DFT results

According to DFT (r2SCAN), V_O in amorphous In-Ga-Zn-O (In:Ga:Zn = 1:1:4 at. ratio) (mean over samples, E_F = E_c, versus ½O2) (remark: a learned potential made the glass; not checked against measurements) has a ΔE_f of the most stable configuration among the sites, q = +2 of 2.06 eV and a ΔE_f of the most stable configuration among the sites, q = 0 of 2.74 eV.
According to ωB97M(2)//PBE0-D3(BJ), the gas-phase reaction ZnCl(Me-amd) → Zn(Me-amd) + Cl (Me-amd: N,N'-dimethylacetamidinato) has a BDE at 298 K of 453.6 kJ/mol.
According to RPBE//rev-vdW-DF2, the reaction Hdmap* → dmap* + H* on Ni(111) (Hdmap: 1-dimethylamino-2-propanol, dmap: 1-dimethylamino-2-propoxide) has a transition-state level on the energy profile, with the gas-phase reactant as zero of 1.29 eV.
At the ωB97M-V//r²SCAN+rVV10 level, AlCl3 on H-terminated Si0.5Ge0.5(100)-(2×1), with one H per dimer atom (coverage 0.82 × 10¹⁴ cm⁻², molecular state) (remark: not checked against measurements; one random arrangement of the alloy) shows an adsorption energy referenced to half a gas-phase Al2Cl6 molecule of -0.16 eV.
According to DD-PBE0 on HSE06 geometries, a pair made of an O interstitial and an O interstitial in β-gallium oxide (charge -1, spin 1/2, about Ci symmetry, nucleus: Ga with 5 O at 1.84 to 1.98 Å, 1.97 Å from the atom with the most spin, mean of 2 alike) (remark: this charge is never the stable one; the sign means little, as η is near 1) has an e²qQ/h for ⁶⁹Ga of 22.9 MHz.
At the B3LYP-D4/C-PCM level, the seventh transition state in the aqueous cleavage of the Si-N bond of Si(NH2)3-NHSi(OH)3 (a cluster model of silicon nitride) by HF with H3O⁺ (3 further explicit waters, etchant at 1 mol/L, its parts already together, associative path; at this point: H transfer) shows a Si–N distance to the leaving group of 1.991 Å and a magnitude of the imaginary wavenumber of 437 cm⁻¹.
At the r²SCAN+rVV10 level, a free-standing (0001) film of 4 cation layers cut from hexagonal (P-3m1) La2O3 (2×2 slab supercell, top and bottom each binding 7 H2O per 53 Å² cell, (hkl) in the 3.9 × 3.9 × 6.1 Å setting) (remark: not checked against measurements; the film left that phase as it relaxed, and what it became depends on the search; the phase may yet survive in DFT) shows a mean bond length of OH bound to 4 cations (inside the film) of 2.70 Å, a mean Bader charge of OH bound to 4 cations (inside the film) of -0.79 e, a mean bond length of OH bound to 5 cations (inside the film) of 2.76 Å and a mean Bader charge of OH bound to 5 cations (inside the film) of -0.79 e.
According to r²SCAN molecular dynamics, one impact of a neutral 25 eV He atom on bare W(100) (incident along the normal, on a line that passes 1.41 Å from W at the top and 1.74 Å from W at the top, slab at 0 K, depths below the host's highest atom, negative above it) (remark: one trajectory, not a mean) has a projectile nearest-neighbour distance after 12.4 fs of 1.17 Å, a projectile nearest-neighbour distance after 13.4 fs of 1.07 Å, a projectile nearest-neighbour distance after 21.9 fs of 1.22 Å, a projectile nearest-neighbour distance after 29.8 fs of 1.84 Å, a projectile nearest-neighbour distance after 34.1 fs of 2.47 Å and a projectile nearest-neighbour distance after 40.3 fs of 3.70 Å.
According to HSE06 on r²SCAN geometries, an O atom (bonded to 1 Ga and 3 Zn at 1.90 to 2.06 Å) in amorphous InGaZnO4 quenched at 270 K/ps (melt-quench model no. 3, without defects) (remark: such values missed their lab check; a learned potential made the glass) has a C_Q (e²qQ/h) of ¹⁷O of 2.37 MHz.
At the r²SCAN ΔSCF on r²SCAN+rVV10 geometries level, an F atom (bonded to C, and to Mo of the surface; one of 3 alike) of intact adsorbed hexafluorobutadiene on Mo(110)-(2×1)-O (θ = 1/2, 3-fold hollow sites) (areal coverage of 0.89 per square nanometer) (remark: not checked against measurements; a bond of the surface opens) shows a F 1s binding energy plus the adsorbate-free surface's work function, minus the 1s binding energy of F bonded to C in gaseous C4F6 at 1.31 Å from its heavy neighbor of -3.79 eV, an initial-state part of the F 1s shift (relative to F bonded to C in gaseous C4F6, 1.31 Å from its heavy neighbour, after adding the adsorbate-free surface's work function) of -0.61 eV and a final-state (screening) part of the F 1s shift (relative to F bonded to C in gaseous C4F6, 1.31 Å from its heavy neighbour, after adding the adsorbate-free surface's work function) of -3.18 eV.
At the r²SCAN ΔSCF on r²SCAN+rVV10 geometries level, a C atom (in C6H17N2OZr; bonded to 2 H, N and C; one of 2 alike) of the adsorbed product of the step O-Zr(NEtMe)3* + H2O → O-Zr(NEtMe)2(OH)* + HNEtMe (earlier: Zr(NEtMe)4 binds at O-H and loses NEtMe as HNEtMe) on low-cristobalite SiO2 (101) facet terminated by single silanols at 4.9/nm² (areal coverage of 0.61 per square nanometer) (remark: not checked against measurements; the product may have lower forms) shows a core-level C 1s binding-energy shift (relative to C bonded to 2 H, N and C in gaseous Zr(NEtMe)4) of -0.15 eV, an initial-state part of the C 1s shift (relative to C bonded to 2 H, N and C in gaseous Zr(NEtMe)4) of 0.42 eV and a final-state (screening) part of the C 1s shift (relative to C bonded to 2 H, N and C in gaseous Zr(NEtMe)4) of -0.57 eV.
According to hybrid DFT (HSE06), a pair made of Mg on the Al site and an O monovacancy in alpha-alumina (space group R-3c) (charge 0, spin 1/2, about C1 symmetry, nucleus: O with 4 Al at 1.87 to 1.99 Å, 1.94 Å from the atom with the most spin) has an isotropic ¹⁷O hyperfine constant A_iso of -18.6 MHz, an A_dip(¹⁷O) (A∥ = A_iso + 2A_dip) of -4.46 MHz, a nuclear quadrupole coupling constant of ¹⁷O of 1.87 MHz, a quadrupole asymmetry parameter of 0.53, a Voronoi atomic spin population ρ of 0.035 electrons and a PAW-sphere s spin population of the atom of 0.002 electrons.
At the ωB97M-V/SMD//B3LYP-D4 level, the aqueous cleavage of the Si-O bond of Si(CH3)(OCH3)(CH2OC(O)(C(CH3)(=CH2)))-OCH3 by acid hydrolysis with H3O⁺ (1 M etchant, 3 more waters treated explicitly, associative channel) (remark: this method missed its lab check; probably too high, as the hydronium must stay beside the bond) shows an electronic energy of the pre-reaction complex with respect to the separated reactants of -54.8 kJ/mol, a relative electronic energy of TS1 (Si–O formation and H transfer, separated reactants set to zero) of -12.3 kJ/mol, an adduct-intermediate electronic energy measured from the reactants at infinite separation of -25.5 kJ/mol, an electronic energy of TS2 (Si-O bond cleavage and H transfer) relative to the separated reactants of -7.1 kJ/mol and an electronic energy of the product complex relative to the isolated reactants of -51.5 kJ/mol.
According to r²SCAN+rVV10, the hydroxylated anatase TiO2(001) surface bearing 4.7 terminal OH/nm², after 0.8 OH/nm² were substituted by F (simulation cell with a 1.28 nm² cross-section parallel to the surface) has a number of cleaved back bonds in the supercell of 0.0.
At the DFT (r2SCAN) level, Ge-doped t-ZrO2 (P42/nmc, 6.25% Ge on cation sites) (ε_xx = ε_yy = 0% referred to the polar phase's (111) plane, this phase's own lowest-energy orientation, one SQS realization, Zr30Ge2O64) (remark: not checked against measurements) shows a smallest pseudocubic lattice constant of 5.074 Å, an intermediate-length cell edge in the pseudocubic setting of 5.087 Å and a longest pseudocubic lattice constant of 5.243 Å.
At the r²SCAN on PBEsol geometries level, randomly placed interstitial N atoms in NiSi (space group Pnma) (12.0 per 100 lattice sites) (remark: a cell changed shape, which a film might not allow) shows a N(E_F) of 0.32 states/(eV atom).